Simulation summary

At the r2SCAN molecular dynamics level, one impact of a neutral 5 eV F atom on fluorinated monoclinic HfO₂(-111) at a coverage of 18.3 F nm⁻² (normal incidence, aimed 0.1 Å from the highest Hf atom, on a line passing 0.54 Å from an F 1.8 Å above the top and 0.10 Å from an Hf at the top, slab at 0 K, depths below the host's highest atom, negative above it) (remark: one trajectory, not a mean) shows a depth of the incident particle at 73.8 fs of -2.17 Å, a depth of the incident particle at 92.6 fs of -1.72 Å, a depth of the incident particle at 121 fs of -1.48 Å, a depth of the incident particle at 148 fs of -1.07 Å, a depth of the incident particle at 190 fs of -1.38 Å and a depth of the incident particle at 229 fs of -1.25 Å.